Simulation summary

According to r2SCAN meta-GGA, VNi6Ir2 (space group C2/m, monoclinic) has a n(V 3d) per atom summed over filled states of 3.9, an E_F-referenced center of mass of the occupied V 3d partial DOS of -2.74 eV, a n(Ni 3d) per atom summed over filled states of 8.8, an E_F-referenced center of mass of the occupied Ni 3d partial DOS of -2.21 eV, a n(Ir 5d) per atom summed over filled states of 8.0 and an E_F-referenced center of mass of the occupied Ir 5d partial DOS of -3.67 eV.
According to r2SCAN+rVV10, Sc4Bi2AsTe (space group P2/m, monoclinic) has a n(Sc 3d) per atom summed over filled states of 1.8, an E_F-referenced center of mass of the occupied Sc 3d partial DOS of -2.67 eV, a n(Bi 6s) per atom summed over filled states of 1.7, an E_F-referenced center of mass of the occupied Bi 6s partial DOS of -11.29 eV, a n(Bi 6p) per atom summed over filled states of 4.0 and an E_F-referenced center of mass of the occupied Bi 6p partial DOS of -2.75 eV.
At the r2SCAN meta-GGA level, TiNb (space group P4/nmm, tetragonal) shows a n(Ti 3d) per atom summed over filled states of 2.8, an E_F-referenced center of mass of the occupied Ti 3d partial DOS of -1.13 eV, a n(Nb 4d) per atom summed over filled states of 4.4 and an E_F-referenced center of mass of the occupied Nb 4d partial DOS of -1.66 eV.
At the r2SCAN meta-GGA level, SnTaSe2 (space group C2) shows a n(Se 4p) per atom summed over filled states of 4.4 and an E_F-referenced center of mass of the occupied Se 4p partial DOS of -3.71 eV.